Simulation summary

1. Al5P4As (Imm2), at 2 GPa: HSE06 calculated electronic band gap 2.08 eV
2. Rh2TaMg (P4/mmm), cell parameters taken from MgWRh2: PBEsol average DOS within approximately ±0.2 eV of the Fermi level 0.742 states/eV per atom, mean Fermi speed 5.318 10⁵ m/s, ħω_p (directional average) 7.005 eV, bare in-plane plasma frequency ωp,ab 6.735 eV, intraband plasma energy for polarisation parallel to the c axis 7.515 eV, ρ × λ (directional average) 6.427 10⁻¹⁶ Ω m²